First-principles data

r2SCAN+rVV10 predicts that Nb3VO6(SO4)4 (space group P2) has a density of 3.55 g/cm³, an energy above competing phases of 18 meV/atom and a cohesive energy of 5.37 eV/atom. r²SCAN predicts that LuZnBe(PO4)F4 (space group I-4m2) has a density of 5.34 g/cm³, an energy above competing phases of 59 meV/atom and a cohesive energy of 5.43 eV/atom.